Within rMS-RPBEl, Nb$_3$Si$_2$ (P4/mbm) is found to have a V/N of 15.9 A^3/atom. Mn4GaC (I422) was studied in LDA (remark: not the ground state; doubtful), where its frequency of the lowest Γ-point optical mode (negative values denote imaginary frequencies) equals -123.6 1/cm. Within r2SCAN, CrCuTe$_4$ (P2/m) ((100) in-plane biaxial strain of -3%) is found to have a distance from Cu to its farthest first-shell neighbor of 2.537 Å and a strain component in the direction normal to (100) of 1.945 %. ScAlPAs (P3m1) was studied in MACE-MPA-0 (machine-learned potential), where its Hill-averaged shear modulus G$_H$ equals 15.31 GPa, its Young's modulus E in the Hill approximation equals 42.64 GPa, its C$_{11}$ equals 92.35 GPa, its C$_{12}$ equals 49.27 GPa, its C$_{13}$ equals 54.72 GPa and its C$_{33}$ equals 93.40 GPa. Within HISS, PbSn$_3$Te$_3$Se (Amm2) is found to have a V/N of 31.9 A^3/atom. Within r²SCAN+D3(BJ), BeZn2STeSe (C2, monoclinic) (remark: doubtful: it includes the strain energy of another functional's geometry) is found to have a BeZn$_2$SSe$_2$–BeZn$_2$STe$_2$ mixing energy (Imm2 endmembers as reference) of 9.223 meV/atom. TaIr$_2$Cu (I4/mmm) was studied in PET-OMat-S (machine-learned potential), where its Hill-averaged shear modulus G$_H$ equals 96.66 GPa, its Young's modulus E in the Hill approximation equals 257.4 GPa, its C$_{11}$ equals 334.0 GPa, its C$_{12}$ equals 185.6 GPa, its C$_{13}$ equals 230.6 GPa and its C$_{33}$ equals 339.5 GPa. Within HSE06, Fr$_2$RhF$_5$ (P4/mmm) ((001) in-plane biaxial strain of -2%) is found to have a calculated E$_g$ (direct) of 2.581 eV and a maximum site-projected spin moment of 0.004 μB. GaGe$_2$Sb (I-42d) was studied in LDA, where its density of states within about 0.2 eV of the Fermi energy equals 0.040 states/eV per atom. Hg$_5$Se$_2$Te$_3$ (R3m) was studied in r2SCAN, where its calculated electronic band gap equals 0.00 eV. Within PBEsol, InAl3Sb4 (Pmm2) (+0.8% uniaxial strain along [100]) is found to have a V/N of 30.5 A^3/atom. PbWO$_5$ (Cm) was studied in AM05, where its orientationally averaged effective hole mass (harmonic average) equals 1.567 m₀. barium aluminum tantalate (Fm-3m) (under 2 GPa) was studied in r²SCAN+D3(BJ)-ATM (remark: without LO-TO splitting), where its highest phonon wavenumber at q = 0 (without LO–TO splitting) equals 800 1/cm. Within HSE03, LaPtGaN (P4/nmm) is found to have a density of states within about 0.2 eV of the Fermi energy of 0.266 states/eV per atom. Within MACE-MPA-0 (machine-learned potential), Rb$_2$HOCl (P2$_1$/m) is found to have an incompressibility of 15 GPa. Within PBEsol, InAlN2 (P-4m2) is found to have a frequency of the lowest Γ-point optical mode (negative values denote imaginary frequencies) of 201.7 1/cm.